{"compound": "La5AuSn2", "space_group": "Pbam", "system": "Ge dopant on a Sn site (Ge_{Sn}), 1 in 8", "method": "HSEsol", "average DOS within approximately ±0.4 eV of the Fermi level [states/eV per atom]": 0.665}